Formula & Symmetry & Case & Method & Near-Fermi-level density of states (DOS, window half-width ≈ 0.2 eV) [states/eV per atom] \\
\hline
monoclinic Ga$_3$NPAs & Cm, no. 8 & -1% biaxial strain in the (001) plane & PBE & 0.019 \\